Crystal	Space group	observed	Method	Remark	Formation enthalpy [eV atom⁻¹]
monoclinic Ga3InP2Sb2	No. 9	-	PET-OMat-S (machine-learned potential)	-	-0.17
FeAlGe	Pnma	-	GGA-PBEsol	-	-0.21
tetragonal As4Ca2HgMg	No. 119	-	GGA-PBEsol	-	-0.66
rhombohedral Cl6RbTa	No. 166	Cl6RbTa (phase not stated): formation enthalpy = -1363.9 kJ/mol (single crystal, 298 K)	GGA-PBEsol	-	-1.61
orthorhombic AsIrLaPRu	No. 21	-	HSE06	doubtful: it includes the strain energy of another functional's geometry	-1.07
monoclinic MoO4Zn2	No. 15	-	HSE06	-	-1.53
tetragonal NbSn	No. 139	-	GGA-PBEsol	-	-0.08
cubic LaSn	No. 221	-	HSE06	-	-0.71
CrRu2ZnN	P4/mmm	-	LDA	doubtful: it includes the strain energy of another functional's geometry	-0.22
cubic CrFe3	No. 223	-	r²SCAN	doubtful	0.10
In4Al2N3P3	P3m1	-	PET-OMat-S (machine-learned potential)	-	-0.16
monoclinic CuSe2Y	No. 12	-	PET-OMAD-S (machine-learned potential)	-	-1.25